r²SCAN predicts that Cd3MnTe4 in R3m has a formation enthalpy of -0.56 eV atom⁻¹.
GGA-PBEsol gives Cu2In in C2/m a formation enthalpy of 0.05 eV atom⁻¹. Experimentally, Cu2In (η, P63/mmc) has a formation enthalpy of -24 kJ/mol.